AgCuCdSiSe4 (space group No. 82) by DFT-HSE06 -> theoretical lowest direct bandgap 1.41 eV, bandgap calculated with spin–orbit coupling (SOC) 1.33 eV, D_calc 5.38 g/cm³, energy relative to competing phases 11 meV atom⁻¹
CuPt-type In0.5Al0.5P by DFT-r2SCAN -> magnetic moment 0.00 μB/atom
CrTiO3 (space group No. 148) by DFT-r2SCAN -> theoretical lowest direct bandgap 0.38 eV
TlIn7S8 (space group No. 160) by r²SCAN+rVV10 -> theoretical Kane energy parameter of the lowest vertical band-to-band transition 2.44 eV